Calculated properties

| Compound | Symmetry | System | Functional | Remark | Result |
|---|---|---|---|---|---|
| SnMgO2(010) surface | #40 | 9.3 Å slab | PBEsol | - | ionization potential 4.4 eV |
| CoGa2Al6 | P-62m | (10-10) surface, 17.8 Å film | OFR2 | doubtful: it includes the strain energy of another functional's geometry | surface energy 1.0 J/m2 |